Calculated properties

crystal & case & functional & remark & Bader charge of the reacting Co atom at the transition state [e] & Bader charge of the reacting C atom at the transition state [e] \\
\hline
bare Cu(100) & reaction CoCp(CO)2 → Co(C5H5)(CO)* + CO* (dissociative adsorption), 1.01 nm² cell & r²SCAN+rVV10 & a structure isn't fully relaxed & 0.53 & 0.80 \\